Simulation summary

clean (0001) surface of Ru, reaction Cl* + SiH3* → SiH3Cl (ligand's removal by a reducing agent's fragment; following SiH3Cl → SiH3* + Cl*; the grafted Si is bonded to three Ru of the surface), 1.01 nm² slab cell; r²SCAN+rVV10 (remark: not checked against measurements; a higher saddle may lie on the way; other bonds change too); max(E<sub>j</sub> − E<sub>i</sub>) over all states i and later states j of the reaction path, including the desorbed state 4.20 eV
a-HfO<sub>2</sub> with an areal fluorine density of 6.7×10¹⁴ cm⁻², etch step *HfF5 + *O + HF(g) + H2O(g) → *HfF5-F + *O-H + H2O(g) (HF splitting its H-F bond over HfF5 and O, with H2O as the proton's relay), at a site where one Hf atom starts bonded to F at 1.89, F at 2.06, F at 2.09, F at 2.15, F at 2.16, O at 1.96 Å, 1.19 nm² cell; rev-vdW-DF2//r²SCAN+rVV10 (remark: not checked against measurements; a barrierless path may exist; a better way to the gas may need less; a higher saddle may lie on the way; a lower path may exist; one patch of a glass that a learned potential made; one site of one small amorphous model; the saddle may be that of another motion; the surface is metastable, as it has a lower form); largest cumulative energy rise from any state to a later one on the reaction and desorption pathway 1.29 eV
Si(111), with one H on each top Si atom, etch step (*Si)SiF3 + F(g) → *Si• + SiF4(g) (F• breaking the last Si-Si back bond; once the site has reacted with 2 HF), 1.15 nm² cell; rev-vdW-DF2//r²SCAN+rVV10 (remark: r2SCAN+rVV10 missed its lab check on barriers; its electronic state is in doubt; no saddle was found; semilocal DFT tends to lower or remove radicals' barriers); largest cumulative energy rise from any state to a later one on the reaction and desorption pathway 0.25 eV
amorphous SiO2 with 4.1 OH per nm², reaction O-H* + (O)2Zr(NMe2)2* → (O)3Zr(NMe2)* + HNMe2 (later ligand exchange; following O-H* + Zr(NMe2)4 → O-Zr(NMe2)3* + HNMe2 and then O-H* + O-Zr(NMe2)3* → (O)2Zr(NMe2)2* + HNMe2; the grafted Zr is bonded to two O of the surface), 1.45 nm² cell; ωB97M-V//r²SCAN+rVV10 (remark: r2SCAN+rVV10 missed its lab check on barriers; may be largely strain; no saddle was found; one patch of a glass that a learned potential made); max(E<sub>j</sub> − E<sub>i</sub>) over all states i and later states j of the reaction path, including the desorbed state 1.06 eV
Ir(111) with 1.0 F per nm² on its terrace, etch step *Ir + *F → IrF(g) (the Ir is an adatom, and takes F from the terrace), 1.02 nm² cell; r²SCAN+rVV10 (remark: not checked against measurements; another form of the site takes a further ligand with no barrier; the open-shell product is less sure; the saddle may be that of another motion); largest cumulative energy rise from any state to a later one on the reaction and desorption pathway 4.94 eV
fluorinated anatase TiO<sub>2</sub>(101), with 10.3 F per nm², ligand transfer F* + SiCl2(CH3)2 → Cl* + SiFCl(CH3)2, which hands Cl to a top Ti atom (originally bonded to 4 O and 2 F), lateral cell area of 1.16 nm²; RPBE//r²SCAN+rVV10 (remark: r2SCAN+rVV10 missed its lab check on barriers; includes a rearrangement after desorption); largest cumulative energy rise from any state to a later one on the reaction and desorption pathway 2.00 eV
Mo(110) with a terrace F coverage of 8.0 nm⁻², etch step *MoOF + *F → MoOF2(g) (the Mo is an adatom, and takes F from the terrace), lateral cell area of 1.12 nm²; RPBE//r²SCAN+rVV10 (remark: not checked against measurements; a lower path may exist; other bonds change too; the open-shell product is less sure); largest cumulative energy rise from any state to a later one on the reaction and desorption pathway 2.45 eV
W(110) with a terrace Cl coverage of 5.3 nm⁻², etch step *WCl3 + *Cl → WCl4(g) (the W is an adatom, and takes Cl from the terrace), lateral cell area of 1.13 nm²; r²SCAN+rVV10 (remark: not checked against measurements; the open-shell product is less sure); largest cumulative energy rise from any state to a later one on the reaction and desorption pathway 5.26 eV
Cu(111) with a terrace Br coverage of 4.6 nm⁻², etch step *CuBr + *Br → CuBr2(g) (the Cu is an adatom, and takes Br from the terrace), lateral cell area of 0.88 nm²; RPBE//r²SCAN+rVV10 (remark: not checked against measurements; the open-shell product is less sure; the saddle may be that of another motion); largest cumulative energy rise from any state to a later one on the reaction and desorption pathway 1.46 eV
migration of the O atom deeper into Rh at its (110) surface, 1.6 × 10¹⁴ O atoms/cm², migration from the most favorable site no deeper than 2.15 Å to the most favorable one 2.15–4.3 Å deep; RPBE on rescaled rev-vdW-DF2 geometries; ZPE-uncorrected overall barrier 1.22 eV
hydroxylated monoclinic ZrO<sub>2</sub>(-111) with 4.5×10¹⁴ cm⁻² bridging OH groups, reaction O-H* + O-Zr(NEtMe)3* → (O)2Zr(NEtMe)2* + HNEtMe (later ligand exchange; following O-H* + Zr(NEtMe)4 → O-Zr(NEtMe)3* + HNEtMe; the grafted Zr is bonded to two O of the surface), 1.33 nm² slab cell; ωB97M-V//r²SCAN+rVV10 (remark: r2SCAN+rVV10 missed its lab check on barriers; other bonds change too); max(E<sub>j</sub> − E<sub>i</sub>) over all states i and later states j of the reaction path, including the desorbed state 1.66 eV
outward diffusion of H at the Si-terminated MnP-type RhSi(011) surface, axes b < a < c, 1.3 H atoms/nm², from its most stable site up to 2.15 Å deep to that on the surface; RPBE on rescaled rev-vdW-DF2 geometries (remark: not checked against measurements); ZPE-uncorrected overall barrier 0.25 eV